Computed values

| Formula | Symmetry | Case | expt. | Functional | Remark | Result |
|---|---|---|---|---|---|---|
| Fe<sub>3</sub>SbO<sub>6</sub> | P1, #1 | - | - | r2SCAN+U | - | enthalpy of formation -1.62 eV per atom |
| Nb4O7I6 | Cm | - | - | the learned potential PET-MAD, at its own relaxed structure and not DFT's | - | equilibrium volume predicted by a machine-learned interatomic potential 24.62 Å^3/atom; formation energy from a machine learning potential at its own optimized geometries -1.838 eV per atom; ΔE<sub>MLIP</sub> vs. competing phases (all phases MLIP-relaxed) 72 meV per atom |
| MgIr<sub>2</sub>O<sub>6</sub> | C2/m, #12 | - | - | r2SCAN | - | ρ 8.40 g/cm^3; energy of cohesion 4.90 eV per atom |
| CdFe<sub>2</sub>O<sub>4</sub> | R3m, #160 | - | CdFe2O4 (Fd-3m): formation enthalpy -1069.8 kJ/mol | r2SCAN | - | enthalpy of formation -1.47 eV per atom |
| Li2GaCrO4 | P2/c | double counting: following, kelvin: 600 | - | PBEsol+DMFT at 600 K | - | magnetic-ion contribution to the states at the poorer edge of the DMFT gap (0 if there is no gap or a wide band sets it) 79 %; DMFT average long-lived local moment per Cr atom 2.9 μ_B |
| BaZnBiSb | Cmcm, #63 | spin polarization neglected | - | r2SCAN | - | ρ 7.02 g/cm^3; energy of cohesion 2.80 eV per atom; D(E<sub>F</sub>) 0.10 per eV per atom |
| PbSbO<sub>2</sub>I | C2/m, #12 | spin polarization neglected | - | vdW-DF-cx | - | ρ 7.55 g/cm^3 |
| HfPd<sub>3</sub> | Pm-3m, #221 | - | - | PBE | - | shear modulus G 84.6 GPa; Young's modulus E 219 GPa |
| KCd<sub>2</sub>TlSn | P4/nmm, #129 | - | - | r2SCAN | - | enthalpy of formation -0.13 eV per atom |
| CuCr<sub>5</sub>S<sub>8</sub> | I-4m2, #119 | - | - | r2SCAN | - | enthalpy of formation -0.95 eV per atom |
| Cd3SiO5 | P4/nmm | - | - | r2SCAN | - | shear modulus G 45 GPa; Young's modulus E 121 GPa |
| GdCuGa<sub>3</sub> | I4mm, #107 | - | - | r2SCAN+rVV10 | the magnetic order is undecided | magnetic moment 1.42 μB per atom |
| CrRh2VO6 | P21 | - | - | r2SCAN+U | - | magnetic moment 0.50 μB per atom |
| UNCl | R-3m, #166 | - | - | r2SCAN+rVV10 | the magnetic order is undecided | maximum local magnetic moment 1.58 μ_B; magnetisation μ<sub>0M</sub> 0.39 T; energy gain of the FM state over the most stable alternative spin configuration 0.0 meV per magnetic atom |
| Sr<sub>2</sub>CrMoO<sub>6</sub> | Fm-3m, #225 | - | - | HSE06 | - | mean atomic volume 12.0 Å^3/atom |
| Fr<sub>2</sub>CsYBr<sub>6</sub> | I4/m, #87 | - | - | r2SCAN+rVV10 | - | enthalpy of formation -2.09 eV per atom |
| Ra3AgO4 | Pmmm | - | - | r2SCAN | - | enthalpy of formation -2.05 eV per atom |
| PbSiS3 | Cmce | - | - | r2SCAN | - | ρ 4.17 g/cm^3; formation energy ΔE<sub>cp</sub> relative to the most competing phases 13 meV per atom; energy of cohesion 4.01 eV per atom |
| La<sub>2</sub>HfN<sub>2</sub>Te<sub>2</sub> | I4/mmm, #139 | - | - | r2SCAN+rVV10 | - | formation energy ΔE<sub>cp</sub> relative to the most competing phases 63 meV per atom |
| CaMn<sub>2</sub>N<sub>2</sub> | I4/mmm, #139 | - | - | r2SCAN+rVV10 | - | mean atomic volume 12.4 Å^3/atom |
| Hf5Ir3C | P63/mcm | - | - | r2SCAN | - | mean atomic volume 17.0 Å^3/atom |
| Cu<sub>2</sub>PdCl<sub>6</sub> | C2/m, #12 | - | - | r2SCAN+rVV10 | - | maximum local magnetic moment 0.57 μ_B; magnetisation μ<sub>0M</sub> 0.00 T; energy gain of the FM state over the most stable alternative spin configuration -3 meV per magnetic atom |
| LuVO<sub>3</sub> | Pnma, #62 | - | - | r2SCAN fit to orders, mean field | - | Curie temperature T<sub>C</sub> in the mean-field approximation (energy-mapping method) 133 K |
| TaBe<sub>2</sub>B<sub>2</sub> | I4/mmm, #139 | - | - | r2SCAN | - | mean atomic volume 8.6 Å^3/atom |